Computed values

When a Ba substitutional on Cs in monoclinic CsRb3Cu2P2 (Pm) (substituted fraction x = 1/4) is calculated with mBEEF (remark: doubtful: it includes the strain energy of another functional's geometry), the substitutional energy is 0.30 eV.